First-principles data

orthorhombic ordered W0.25Mo0.75Te2 (space group No. 44) / PBE (remark: doubtful) / hole eff. mass (directional harmonic avg.): 1.294 m_e
Ba2LaTaO6 (space group R-3), +1.5% biaxial strain in the (0001) plane / PW91 (remark: doubtful) / hole eff. mass (directional harmonic avg.): 2.433 m_e
trigonal HfSi2C3 (space group No. 156) / PBEsol / hole eff. mass (directional harmonic avg.): 0.470 m_e
Li8PbO6 (space group R-3), +4.5% shear strain between [1-100] and [0001] / PBE+D3 (remark: doubtful) / hole eff. mass (directional harmonic avg.): 2.137 m_e
monoclinic TiMoN2O2 (space group No. 12), biaxially strained by +1% in the (010) plane, cell otherwise fixed / PBE / hole eff. mass (directional harmonic avg.): 1.691 m_e / strain energy E_s: 3.016 meV atom⁻¹ / direction-averaged in-plane stress σ_ip (positive for tension): 3.645 GPa
monoclinic ordered Hg0.375Zn0.625S (space group No. 6), uniaxially strained by +3% along [010], zero transverse strain / PBE / hole eff. mass (directional harmonic avg.): 0.337 m_e
Y2ScInN4 (space group Pmmm), +6.75% shear strain between [100] and [010] / LDA / hole eff. mass (directional harmonic avg.): 0.304 m_e / strain energy E_s: 24.26 meV atom⁻¹ / shear component of the stress tensor: 8.943 GPa
BaSr2Ti3O9 (space group P-3m1) / r²SCAN (remark: doubtful) / hole eff. mass (directional harmonic avg.): 1.166 m_e
YGaAl2N4 (space group Cm) / PBEsol / hole eff. mass (directional harmonic avg.): 1.726 m_e / G_VRH: 57.02 GPa / Hill Young's modulus E_H: 153.0 GPa / Poisson's ratio (Voigt–Reuss–Hill average): 0.341 / polycrystalline longitudinal sound velocity: 7.262 km/s
ScAlO3 (space group R32), at 8 GPa / LDA (remark: doubtful) / hole eff. mass (directional harmonic avg.): 1.723 m_e
trigonal ordered ZnS0.75Se0.25 (space group No. 156) / PBEsol / hole eff. mass (directional harmonic avg.): 0.366 m_e
monoclinic SnGe3SeTe3 (space group No. 8), biaxially strained by +2% in the (001) plane, cell otherwise fixed / AM05 / hole eff. mass (directional harmonic avg.): 0.309 m_e
monoclinic ordered Sn1.5Ge1.5N4 (space group No. 6), (001)-plane biaxial strain: -2% / PBEsol (remark: doubtful) / hole eff. mass (directional harmonic avg.): 2.039 m_e
trigonal SnZn2O3 (tin zinc oxide) (space group No. 156) / r²SCAN (remark: doubtful: the gap is so narrow that the bands may be inverted) / hole eff. mass (directional harmonic avg.): 0.763 m_e
TaNb2AsO10 (space group Pm), -3% uniaxial strain along [010], other dimensions held / LDA (remark: doubtful: the gap is so narrow that the bands may be inverted) / hole eff. mass (directional harmonic avg.): 1.633 m_e
8H-SiC (space group P63mc) / PBEsol / hole eff. mass (directional harmonic avg.): 0.627 m_e [measured: SiC (6H, P63mc): hole mass 1 m_e]
orthorhombic NaLaHf2O6 (sodium lanthanum hafnium oxide) (space group No. 38) / LAK / hole eff. mass (directional harmonic avg.): 1.473 m_e
GaAlBAs3 (space group C2221) / WC / hole eff. mass (directional harmonic avg.): 0.183 m_e
monoclinic ZnCdCu4Si2Se8 (space group No. 6) / PBEsol / hole eff. mass (directional harmonic avg.): 0.221 m_e
BaSrZr2O6 (space group P4/mmm) / PBEsol (remark: doubtful) / hole eff. mass (directional harmonic avg.): 1.223 m_e
BC8 C, biaxially strained by +2.4% in the (110) plane, cell otherwise fixed / r²SCAN / hole eff. mass (directional harmonic avg.): 0.466 m_e / strain energy E_s: 21.36 meV atom⁻¹ / direction-averaged in-plane stress σ_ip (positive for tension): 24.53 GPa [measured: C (diamond, Fd-3m): hole mass 1.1 m_e (single crystal, effective mass from Hall data, natural p-type, Hall measurements)]
Cu4ICl3 (space group P-43m), -3% biaxial strain in the (111) plane / optB88-vdW / hole eff. mass (directional harmonic avg.): 0.697 m_e / strain energy E_s: 7.867 meV atom⁻¹ / direction-averaged in-plane stress σ_ip (positive for tension): -1.696 GPa
chromatite (CaCrO4), (001)-plane biaxial strain: -1.5% / revPBE / hole eff. mass (directional harmonic avg.): 4.956 m_e / strain energy E_s: 2.229 meV atom⁻¹ / direction-averaged in-plane stress σ_ip (positive for tension): -1.659 GPa
Zn3InAlO6 (space group R3m) / revPBE / hole eff. mass (directional harmonic avg.): 0.781 m_e